Simulation summary

With DFT-LDA, we obtain for CdMgTe6Zn4 (space group P3m1) a calculated E_g of 0.8 eV.

Calculations on Al2AsIn3P4 (space group R3m) with HSE06 hybrid DFT yield a calculated E_g of 1.6 eV.

Calculations on CaSb (space group P63/mmc) (+3% biaxial strain in the (0001) plane) with HSE06 hybrid DFT yield a calculated E_g of 0.0 eV.

Calculations on Au2CaGeS2Se2 (space group C2) (+2.4% biaxial strain in the (100) plane, other dimensions held) with r2SCAN meta-GGA yield a calculated E_g of 1.4 eV.